Crystal & System & Theory & Ground-state Bader charge of Ru [e] & Final-state partial charge on Ru from Bader analysis, including the charge of the core hole [e] \\
\hline
uncovered (0001) face of ruthenium & surface Ru atom (bonded to 9 Ru, and to N of the adsorbate; 0.1 Å above the adsorbate-free surface's top heavy atom) beside intact adsorbed trimethyl(pyrrolidino)silane, surface coverage 0.99 nm⁻² & r2SCAN on r2SCAN+rVV10 geometries & 0.07 & -0.20 \\